PBEsol on r2SCAN+rVV10 geometries run on Si substituting for Al at the 180° domain wall on (21-30) in wurtzite AlN, IDB* with kinks every 2½ cells, wall stepping by motion of these kinks, +4% biaxial strain perpendicular to the polar axis, charge state +1, one defect per 83 Å² of wall area (remark: not checked against measurements; uncorrected for its images' field, which can attract the wall) finished: binding energy of the defect to the domain wall, positive for attraction = 0.067 eV, unsigned energy difference of the defect between the two domains = 0.000 eV
LDA on r2SCAN+rVV10 geometries run on Zr substituting for Al at the 180° domain wall on (10-10) in wurtzite AlN, inversion boundary IDB* with zigzag structure, defect with q = +1, periodic wall area 93 Å² per defect (remark: not checked against measurements; uncorrected for its images' field, which can attract the wall) finished: binding energy of the defect to the domain wall, positive for attraction = 0.036 eV, unsigned energy difference of the defect between the two domains = 0.000 eV
HSE06 on r2SCAN+rVV10 geometries run on two Sc atoms substituting for Al, paired, at the 180° domain wall on (10-10) in wurtzite AlN, IDB*, zigzag orientation, q = 0, defect components at r1 = (0.333, 0.667, 0) and r2 = (0.333, -0.333, 0) (non-polar parent cell), wall cross-section 93 Å² per defect (remark: not checked against measurements) finished: binding energy of the defect to the domain wall, positive for attraction = 0.107 eV, unsigned energy difference of the defect between the two domains = 0.000 eV
r2SCAN+rVV10 run on vacancy on the O sublattice at the 180° ferroelectric domain wall on (100) in polar orthorhombic (Pca2₁) HfO2, no sign change of the tetragonal X2⁻ mode, polar layers in register, net charge +2, defect at fractional position (0.25, 0.75, 0.25) of the nonpolar parent, O site with CN = 3, wall area 51 Å² per defect (remark: not checked against measurements; the defect changes its form as the wall passes; a layer can be half reversed, so the wall's places are only nominal; the wall slides freely from some places; the fixed cell favours places midway through a step; the wall is held partway through a step, so it depends on the defects' spacing; uncorrected for its images' field, which can attract the wall) finished: binding energy of the defect to the domain wall, positive for attraction = 0.691 eV
r2SCAN on r2SCAN+rVV10 geometries run on a vacancy of O at the 180° domain wall on (100) in polar orthorhombic (Pca21) Hf0.5Zr0.5O2, with the tetragonal pattern reversed and the polar layers in register, cations ordered in planes that alternate along c, charge +2, defect at (0.25, 0.75, 0.25) of the non-polar parent's cell, 3-fold O site, one defect per 51 Å² of wall (remark: not checked against measurements; the wall slides freely from some places; the wall is held partway through a step, so it depends on the defects' spacing; uncorrected for its images' field, which can attract the wall) finished: binding energy of the defect to the domain wall, positive for attraction = 1.135 eV
HSE06 on r2SCAN+rVV10 geometries run on vacancy on the O sublattice at the 180° ferroelectric domain wall on (100) in polar orthorhombic (Pca2₁) ZrO2, with the tetragonal pattern reversed and the polar layers in register, charge 0, defect at (0.25, 0.75, 0.25) of the non-polar parent's cell, 3-fold O site, one defect per 51 Å² of wall (remark: not checked against measurements; the wall slides freely from some places) finished: binding energy of the defect to the domain wall, positive for attraction = 0.363 eV
HSE06 on r2SCAN+rVV10 geometries run on Sc in place of Al paired with O in place of N at the 180° domain wall on (21-30) in wurtzite AlN, an IDB* with a kink every 2½ cells, whose step moves those kinks, charge +1, defect at (0.333, 0.667, 0) and (0.333, 0.667, -0.5) of the non-polar parent's cell, one defect per 82 Å² of wall (remark: not checked against measurements; uncorrected for its images' field, which can attract the wall) finished: binding energy of the defect to the domain wall, positive for attraction = 0.100 eV, unsigned energy difference of the defect between the two domains = 0.289 eV
PBEsol on r2SCAN+rVV10 geometries run on Y impurity replacing Hf at the 180° DW on (100) in the polar o-phase (Pca2_1) of HfO2, same tetragonal distortion in both domains, no polar-layer offset, q = -1, defect at nonpolar parent coordinates (0, 0, 0), 51 Å² of DW per defect (remark: not checked against measurements; the fixed cell favours places midway through a step; uncorrected for its images' field, which can attract the wall) finished: binding energy of the defect to the domain wall, positive for attraction = 0.068 eV
HSE06 on r2SCAN+rVV10 geometries run on associated pair of B-on-Al and Sc-on-Al defects in wurtzite AlN, located at the 180° domain wall with wall plane (10-10), IDB*, zigzag orientation, q = 0, defect components at r1 = (0.333, 0.667, 0) and r2 = (-0.333, 0.333, -0.5) (non-polar parent cell), wall cross-section 93 Å² per defect (remark: not checked against measurements) finished: binding energy of the defect to the domain wall, positive for attraction = 0.128 eV, unsigned energy difference of the defect between the two domains = 0.082 eV
LDA on r2SCAN+rVV10 geometries run on Ca in place of Al at the 180° domain wall on (21-30) in wurtzite AlN, an IDB* with a kink every 2½ cells, whose step moves those kinks, charge -1, one defect per 82 Å² of wall (remark: not checked against measurements; uncorrected for its images' field, which can attract the wall) finished: binding energy of the defect to the domain wall, positive for attraction = 0.152 eV, unsigned energy difference of the defect between the two domains = 0.000 eV
HSE06 on r2SCAN+rVV10 geometries run on N impurity replacing O at the 180° DW on (010) in the polar o-phase (Pca2_1) of HfO2, no sign change of the tetragonal X2⁻ mode, polar layers in register, net charge -1, defect at fractional position (0.25, 0.75, 0.25) of the nonpolar parent, O site with CN = 3, wall area 106 Å² per defect (remark: not checked against measurements; uncorrected for its images' field, which can attract the wall) finished: binding energy of the defect to the domain wall, positive for attraction = 0.156 eV, unsigned energy difference of the defect between the two domains = 0.003 eV
HSE06 on r2SCAN+rVV10 geometries run on C substituting for N at the 180° domain wall on (21-30) in wurtzite AlN, IDB* with kinks every 2½ cells, wall stepping by motion of these kinks, -2% biaxial strain perpendicular to the polar axis, charge state -1, one defect per 81 Å² of wall area (remark: not checked against measurements; uncorrected for its images' field, which can attract the wall) finished: binding energy of the defect to the domain wall, positive for attraction = 0.011 eV, unsigned energy difference of the defect between the two domains = 0.000 eV
LDA on r2SCAN+rVV10 geometries run on La impurity replacing Hf at the 180° DW on (110) in the polar o-phase (Pca2_1) of Hf0.5Zr0.5O2, with the tetragonal pattern reversed and the polar layers in register, cations ordered in planes that alternate along c, charge -1, defect at (0, 0, 0) of the non-polar parent's cell, one defect per 74 Å² of wall (remark: not checked against measurements; the wall slides freely from some places; the wall is held partway through a step, so it depends on the defects' spacing; uncorrected for its images' field, which can attract the wall) finished: binding energy of the defect to the domain wall, positive for attraction = 0.139 eV
r2SCAN on r2SCAN+rVV10 geometries run on two Mg atoms substituting for Zn, paired, at the 180° domain wall on (21-30) in wurtzite ZnO, IDB* with kinks 2.5 u.c. apart, migration step = shift of the existing kinks, q = 0, r1 = (0.333, 0.667, 0), r2 = (-0.333, 0.333, -0.5) (fractional, nonpolar parent cell), A_wall = 89 Å² per defect (remark: not checked against measurements) finished: binding energy of the defect to the domain wall, positive for attraction = 0.024 eV, unsigned energy difference of the defect between the two domains = 0.000 eV
r2SCAN+rVV10 run on vacant N site at the (10-10)-oriented 180° domain wall in w-AlN, IDB*-type zigzag wall, +4% biaxial c-plane strain, defect charge +1, wall area per defect 94 Å² (remark: not checked against measurements; uncorrected for its images' field, which can attract the wall) finished: binding energy of the defect to the domain wall, positive for attraction = 0.158 eV, unsigned energy difference of the defect between the two domains = 0.000 eV
r2SCAN on r2SCAN+rVV10 geometries run on Sc_Ga–V_N pair at the 180° (10-10) DW in wurtzite-phase GaN, IDB*, zigzag orientation, q = +1, defect components at r1 = (0.333, 0.667, 0) and r2 = (0.333, 0.667, -0.5) (non-polar parent cell), wall cross-section 99 Å² per defect (remark: not checked against measurements; uncorrected for its images' field, which can attract the wall) finished: binding energy of the defect to the domain wall, positive for attraction = 0.404 eV, unsigned energy difference of the defect between the two domains = 0.042 eV